crystal	space group	case	theory	distance between Ru and its nearest neighbor N in the +3 charge state [Å]	Ru displacement from the ideal lattice site, charge state +3 [Å]	distance between Ru and its nearest neighbor N in the +2 charge state [Å]	Ru displacement from the ideal lattice site, charge state +2 [Å]	distance between Ru and its nearest neighbor N in the +1 charge state [Å]	Ru displacement from the ideal lattice site, charge state +1 [Å]
ordered Ga0.125Al0.875N	Cm, No. 8	Ru(Al), ordered alloy, Wyckoff position 4b, coordinated by 4 N at an average distance of 1.89 Å	DD-RSH-CAM	1.83	0.05	1.85	0.10	1.92	0.11